DFT results

scalar-relativistic CCSD(T) predicts that a neutral Ne atom interacting with a neutral P atom in vacuum (lowest electronic state found, relative to the separate atoms) (remark: not checked against measurements) has an energy relative to the separated atoms at R = 2.4 Å of 0.463 eV, an energy relative to the separated atoms at R = 2.6 Å of 0.232 eV, an energy relative to the separated atoms at R = 2.8 Å of 0.111 eV and an energy relative to the separated atoms at R = 3 Å of 0.050 eV.
scalar-relativistic LDA predicts that a neutral Na atom interacting with a neutral Ru atom in vacuum (lowest electronic state found, relative to the separate atoms) (remark: not checked against measurements) has an energy relative to the separated atoms at R = 0.2 Å of 9007.3 eV, an energy relative to the separated atoms at R = 0.25 Å of 5540.7 eV, an energy relative to the separated atoms at R = 0.3 Å of 3605.6 eV, an energy relative to the separated atoms at R = 0.35 Å of 2474.2 eV, an energy relative to the separated atoms at R = 0.4 Å of 1772.8 eV and an energy relative to the separated atoms at R = 0.45 Å of 1298.1 eV.
scalar-relativistic ωB97M-V gives a neutral He atom interacting with a neutral Sb atom in vacuum (lowest electronic state found, relative to the separate atoms) (remark: not checked against measurements) an energy relative to the separated atoms at R = 0.35 Å of 615.3 eV, an energy relative to the separated atoms at R = 0.4 Å of 437.1 eV, an energy relative to the separated atoms at R = 0.45 Å of 320.1 eV, an energy relative to the separated atoms at R = 0.5 Å of 241.1 eV, an energy relative to the separated atoms at R = 0.6 Å of 145.7 eV and an energy relative to the separated atoms at R = 0.7 Å of 91.73 eV.
scalar-relativistic r2SCAN predicts that a neutral Mn atom interacting with a neutral Pt atom in vacuum (lowest electronic state found, relative to the separate atoms) (remark: not checked against measurements) has an energy relative to the separated atoms at R = 0.7 Å of 725.5 eV, an energy relative to the separated atoms at R = 0.8 Å of 411.5 eV and an energy relative to the separated atoms at R = 0.9 Å of 241.6 eV.
scalar-relativistic PBE0 predicts that an isolated pair of neutral Be and W atoms (lowest electronic state found, relative to the separate atoms) (remark: not checked against measurements; lacks spin-orbit coupling, which matters here) has an energy relative to the separated atoms at R = 1.3 Å of 10.04 eV, an energy relative to the separated atoms at R = 1.4 Å of 6.573 eV, an energy relative to the separated atoms at R = 1.5 Å of 4.244 eV, an energy relative to the separated atoms at R = 1.6 Å of 2.672 eV, an energy relative to the separated atoms at R = 1.8 Å of 0.574 eV and an energy relative to the separated atoms at R = 2 Å of -0.818 eV.
scalar-relativistic ωB97M-V predicts that a neutral Kr atom interacting with a neutral Sb atom in vacuum (lowest electronic state found, relative to the separate atoms) (remark: not checked against measurements) has an energy relative to the separated atoms at R = 0.3 Å of 10824.4 eV, an energy relative to the separated atoms at R = 0.35 Å of 7394.0 eV, an energy relative to the separated atoms at R = 0.4 Å of 5176.5 eV, an energy relative to the separated atoms at R = 0.45 Å of 3657.2 eV, an energy relative to the separated atoms at R = 0.5 Å of 2669.2 eV and an energy relative to the separated atoms at R = 0.6 Å of 1535.7 eV.
scalar-relativistic CCSD(T) gives a neutral P atom interacting with a neutral Ge atom in vacuum (lowest electronic state found, relative to the separate atoms) (remark: not checked against measurements) an energy relative to the separated atoms at R = 0.5 Å of 953.4 eV, an energy relative to the separated atoms at R = 0.6 Å of 537.8 eV, an energy relative to the separated atoms at R = 0.7 Å of 303.7 eV, an energy relative to the separated atoms at R = 0.8 Å of 180.6 eV, an energy relative to the separated atoms at R = 0.9 Å of 113.1 eV and an energy relative to the separated atoms at R = 1 Å of 73.27 eV.
scalar-relativistic CCSD(T) gives a neutral Ne atom interacting with a neutral Na atom in vacuum (lowest electronic state found, relative to the separate atoms) (remark: not checked against measurements) an energy relative to the separated atoms at R = 2.4 Å of 0.164 eV, an energy relative to the separated atoms at R = 2.6 Å of 0.117 eV and an energy relative to the separated atoms at R = 2.8 Å of 0.085 eV.